First-principles data

Compound & Space group & Theory & Enthalpy of mixing ΔH$_{mix}$ from the P4/nbm end members PbGaAlSe$_4$ and BaGaAlSe$_4$ [meV per atom] \\
\hline
Al$_2$Ga$_2$PbBaSe$_8$ & P422 & MS0 & 4.269 \\